First-principles data

| formula | space group | theory | V/N [Å³/atom] |
|---|---|---|---|
| YAl2 | P6/mmm | PBEsol | 20.5 |
| Cs$_{2}$Ge$_{2}$BrCl$_{5}$ | Cm | LDA | 28.4 |